Computed values

Within r2SCAN with HSE06 band edges, V_Al in AlSnSbO₆ (space group P3̄1c) (remark: further charges may be stable) is found to have a (2-/3-) defect level above the top of the valence band of 2.52 eV and a (2-/3-) defect level below the bottom of the conduction band of 1.04 eV. Within r2SCAN, the V_Zn-Ag_Zn associate in zinc-blende ZnS (space group F4̄3m) (remark: Ag_Zn–v_Zn can rearrange into a lower defect) is found to have a (-/2-) defect level above the top of the valence band of 0.72 eV and a (2-/3-) defect level above the top of the valence band of 1.52 eV. The Se_Si-B_Si associate in c-silicon was studied in HSE06 (remark: at or just beyond a band edge in HSE06), where its acceptor ionization energy (0/-) equals 1.19 eV and its (0/-) defect level below the bottom of the conduction band equals -0.04 eV. A random solid solution of (Ti₀.₇₅Al₀.₂₅)₂O₃ (space group P1̄) was studied in r2SCAN+U, where its mean nearest-neighbour Ti–O distance equals 2.07 Å and its mean nearest-neighbour Al–O distance equals 1.95 Å. Within r2SCAN, the (101̄) face of Co₃Al₂Si₃ (space group P1̄) (CoAl termination above Si) is found to have a local magnetic moment of the topmost Co atoms of 0.02 μ_B. Within r2SCAN, the (100) face of half-Heusler YbPtSb (a half-occupied layer of Pt termination above YbSb) is found to have a perpendicular relaxation of the outermost platinum atoms away from the slab's central plane of -0.49 Å. Sr on Si's site in alpha-Si3N4 (space group P31c) (site 6c at 0.08 0.51 0) was studied in DD-RSH-CAM, where its (4+/3+) defect level above the top of the valence band equals 0.69 eV, its (4+/3+) defect level below the bottom of the conduction band equals 6.60 eV, its (+/0) defect level above the top of the valence band equals 1.35 eV, its donor ionization energy (+/0) equals 5.95 eV, its acceptor ionization energy (0/-) equals 3.40 eV and its (0/-) defect level below the bottom of the conduction band equals 3.90 eV. The (110) face of K₃BP₂ (space group C2/c) (KP termination above K, from the bulk band edges) was studied in HSE06, where its EA equals 0.9 eV. Within r2SCAN, the (100) face of NaBa₄Sb₃O₁₂ (space group Im3̄m) (a half-occupied layer of Ba₄O₂ termination above O) is found to have a specific surface energy of 1.1 J/m^2. N on O's site in BaZn2(AsO4)2 (space group P21/c) (site 4e at 0.24 0.08 0.82) was studied in r2SCAN with HSE06 band edges, where its (+/0) defect level above the top of the valence band equals 1.04 eV, its donor ionization energy (+/0) equals 4.16 eV, its acceptor ionization energy (0/-) equals 2.81 eV and its (0/-) defect level below the bottom of the conduction band equals 2.38 eV. Al on Mg's site in magnesite (MgCO3) (space group R-3c) was studied in r2SCAN with HSE06 band edges (remark: further charges may be stable), where its free-to-bound emission linewidth at 300 K (hole capture in charge state 0) equals 0.57 eV. A random alloy of Cd0.75Zn0.25S (space group P63mc) was studied in HSE06, where its calculated band gap including spin-orbit coupling equals 2.42 eV and its calculated bowing parameter b of the energy gap equals 0.61 eV. The (111̄) face of Ba₃Er₂Cu₂PtO₁₀ (space group C2/m) (O termination above BaCu) was studied in r2SCAN (remark: 4f levels left out), where its depth of empty surface states below the conduction band minimum equals 0.83 eV and its scalar surface stress ½ Tr f (positive if tensile) equals 1.1 N/m. The Fᵢ-Ga_Si associate in 4H-silicon carbide (space group P6₃mc) was studied in HSE06, where its pairing energy (> 0 is attractive) for Fermi level at the valence band maximum equals 0.31 eV, its pairing energy (> 0 is attractive) for Fermi level in the middle of the gap equals -0.33 eV, its pairing energy (> 0 is attractive) for Fermi level at the conduction band minimum equals -0.33 eV and its pairing energy (> 0 is attractive) for neutral pair from neutral constituents equals 2.19 eV. Within r2SCAN+rVV10 with HSE06 band edges, Al on Mg's site in Mg3Te2Se (space group Cc) (site 4a at 0.01 0.24 0.52, in the growth that favours it most) is found to have a defect formation energy ΔH_D,q (q = +1, E_F = E_V) of -1.56 eV and a defect formation energy ΔH_D,q (q = -1, E_F = E_V) of 4.13 eV. Se_S in 2H-tungsten disulphide (space group P6₃/mmc) was studied in HSE06 (remark: shallow levels aren't counted), where its energetically favoured charge state throughout the gap equals 0 e. The (001) face of Cu₃AsSe₃S (space group Cm) (a half-occupied layer of Se termination above CuAs) was studied in r2SCAN, where its work function equals 5.7 eV. Ge_Ca in Ca₂Ge₇O₁₆ (space group P4̄b2) was studied in r2SCAN with HSE06 band edges (remark: further charges may be stable), where its no-phonon line energy for electron trapping by the defect in charge state +1 equals 2.89 eV, its E_rel (e⁻ capture at q = +1) equals 1.23 eV, its average phonon energy for electron capture in charge state +1 equals 59 meV, its classical electron capture barrier for charge state +1 equals 0.56 eV, its emission peak energy for radiative electron capture in charge state +1 equals 1.66 eV and its luminescence band width at 300 K for capture of an electron by the defect with charge +1 equals 0.70 eV. The (101) face of W₃Si₄ (space group I4/mmm) (Si termination above W, Si, W, Si and W) was studied in r2SCAN, where its specific surface energy equals 2.8 J/m^2. As vacancy in Ti2Rh2SbAs (space group Pm) (site 1b at 0.62 0.5 0.37) was studied in r2SCAN with HSE06 band edges (remark: further charges may be stable), where its luminescence band width at 300 K for capture of an electron by the defect with charge 0 equals 0.20 eV. V on Ge's site in Sr2GeO4 (space group P21/c) was studied in HSE06, where its free-to-bound emission linewidth at 300 K (hole capture in charge state 0) equals 0.80 eV. Within r2SCAN, the (100) face of B1 scandium monoselenide (ScSe termination above ScSe) is found to have a specific surface energy of 0.4 J/m^2. The (011) surface of GaIrS (space group Pmn21) (ending in S over Ir, from the bulk band edges) was studied in HSE06, where its EA equals 4.5 eV. V_Zn⁰ in Sc₂Mg₂Cu₂AuZn (space group P4̄m2) (Zn-rich conditions) was studied in r2SCAN, where its unrelaxed defect formation energy equals 1.29 eV and its change in net magnetisation equals 0.0 μ_B.